Simulation summary

Ga$_{4}$NAs$_{3}$ (Amm2), point defect Va$_{\mathrm{As}}^{0}$ (site 2 of 2), calculated in a cell of 32 atoms | DFT-LDA | density of states within about 0.4 eV of the Fermi energy 0.110 states/eV per atom